* TiGe2 (Fddd), slip by 1/2[01-1] on (011), between atomic planes 2.18 Å apart, axes b < a < c: r2SCAN meta-GGA magnitude of the slip vector 5.046 Å
* amorphous InGaZnO_x (In/Ga/Zn molar ratio 5/1/3), nearest metal to an H on metal at an O vacancy holding one H (charge +1): LAK ΔSCF on r2SCAN geometries (remark: not checked against measurements; a learned potential made the glass; without the cell's charged background, about 0.2 eV higher per unit of positive charge) Ga 2p binding energy minus its mean value in the defect-free film (averaged over 5 Ga sites) 0.41 eV, lower end of the range of Ga 2p binding-energy shifts ΔEb at 5 Ga sites (zero at the Ga mean of the film without defects) 0.21 eV, Ga 2p chemical shift with respect to the average Ga 2p binding energy in the defect-free film, highest of 5 sites where that atom is gallium 0.72 eV
* O vacancy near the SiO₂/strained-Si₀.₅Ge₀.₅(001) interface, strain set by Si, 5.7 Å into the amorphous SiO2 from interface 1, total charge 0, reaction: Si-Si + H2 → Si-H + H-Si: r2SCAN+rVV10 (remark: one path at one site in one model; the reactants have a lower arrangement; not checked against measurements) energy of the initial state with respect to the neutral site plus free H₂ 0.46 eV
* a 3-atom Cu cluster on θ-TaN(0001), with a full layer of NH in the places of the next N, lowest form found, unreacted with the surface: GGA-PBEsol (remark: the same calculation in r2SCAN+rVV10 missed its lab check; rests on an intact structure that is metastable against reacting with the surface; an idealized termination) dissociation energy for loss of one atom as an isolated adatom 0.92 eV
* B3 AlAs, pair made of substitutional silicon on the aluminum site and an aluminum vacancy, charge 0, Cs symmetry, atom: the defect's Si, with 4 As as neighbours: HSE06 at r2SCAN's lattice (remark: the ground state's spin is unsure) highest single-atom vibrational wavenumber in a 64-site cell with one k-point and all other atoms frozen 368 1/cm
* wurtzite GaN (P63mc), Li on Ga's site next to interstitial F, charge -2, spin 1/2, about Cs symmetry, nucleus: F with 1 Li at 1.76 Å, part of the defect, 2.18 Å from the atom with the most spin: HSE06 hybrid DFT (remark: in a test radical the isotropic part was over 25% off the all-electron value) isotropic ¹⁹F hyperfine coupling constant 290 MHz, anisotropic ¹⁹F hyperfine constant b (A∥ = a + 2b) 166 MHz
* polar orthorhombic (Pca21) HfO2 with Se on 6.25% of the anion sites, stress-free, Hf32O60Se4 cell: r2SCAN meta-GGA mean static dielectric constant at fixed strain 25.1, clamped static relative permittivity along a (long axis) 24.2, static dielectric constant along b at fixed strain 25.0, εcc(0) at fixed strain, c being the polar axis 26.0
* gas-phase ion-pair formation e⁻ + GeCl3(hfac) → GeCl3⁺ + hfac⁻ + e⁻, hfac: hexafluoroacetylacetonato: r2SCAN-D4//ωB97X-D3(BJ) (remark: not checked against measurements) thermodynamic threshold (T = 0 K) 7.30 eV
* amorphous ternary oxide containing indium and zinc in a mole ratio of 1 to 2, Zn atom (bonded to 4 O; 3.36 Å from the defect) at interstitial H (charge -1; as a hydroxyl; nearest metals Zn at 2.7 Å, In at 2.7 Å, Zn at 2.8 Å, Zn at 3.1 Å and Zn at 3.1 Å): r2SCAN meta-GGA (remark: not checked against measurements; a learned potential made the glass; it may ionize in a larger cell; metals trap two of the electrons, and in HSE06 such forms are almost never as stable as charge +1; includes a lasting rearrangement of the glass; without the cell's charged background, about 0.2 eV higher per unit of positive charge; with the core hole its sign may differ) initial-state Zn 1s binding energy relative to the average for zinc in the defect-free film -0.12 eV, defect-induced initial-state shift in the Zn 1s binding energy of the same atom -0.13 eV
* hydroxylated Al₂O₃(0001) of the α phase, with 15.3 bridging OH groups per nm², reaction O-H* + AlH3(NMe3) → O-AlH2(NMe3)* + H2 (first ligand exchange), 1.37 nm² cell: r2SCAN+rVV10 calculated gap between the highest occupied and lowest unoccupied levels of the unreacted thin slab (surface states included) 4.97 eV, calculated thin-slab Eg including surface states after reaction and desorption of any gaseous byproduct 4.81 eV
* the gas-phase oxidative addition Pt(acac)2 + CH3CH2I → Pt(C2H5)(acac)2I, acac: acetylacetonate: PW6B95-D3(BJ)//ωB97X-D3(BJ) (remark: the same calculation in ωB97M-V missed its lab check on transition metals' reaction enthalpies) enthalpy of reaction at 298 K -24.4 kJ/mol
* 2×1-reconstructed 3C-SiC(001) surface, otherwise fully H-terminated, reaction SiHCl3(g) → SiHCl2* + Cl* (dissociative adsorption) at the two atoms of one dimer (bare Si and bare Si), 1.52 nm² cell: r2SCAN+rVV10 d(Si-Si) of the new bond, product 2.40 Å, length of the newly formed Cl-Si bond in the product 2.06 Å